Calculated properties

r2SCAN with semicore states gives an O atom (bonded to 2 In and 1 Ga at 1.86 to 2.14 Å) in reduced-density amorphous InGaZnO₄ (ρ = 4.75 g cm⁻³) (melt-quench model no. 1, without defects) (remark: such values missed their lab check; a learned potential made the glass) a nuclear quadrupole coupling constant C_Q of ¹⁷O of 5.04 MHz.